Calculated properties

orthorhombic YInO3, +0.8% biaxial strain in the (010) plane by r²SCAN -> maximum distance from In to its first-shell neighbors 2.196 angstrom, εzz (z normal to the (010) plane) -1.091 %
Y2ScInN4 (space group Cmmm) by r²SCAN -> maximum distance from In to its first-shell neighbors 2.487 angstrom
In3Ga2P3As2 (space group Imm2), +1% biaxial strain in the (001) plane by HSE -> maximum distance from In to its first-shell neighbors 2.617 angstrom, εzz (z normal to the (001) plane) -0.977 %
brownmillerite Sr2In2O5 (space group Ima2), -2.4% biaxial strain in the (100) plane by r²SCAN -> maximum distance from In to its first-shell neighbors 2.293 angstrom, εzz (z normal to the (100) plane) 2.598 %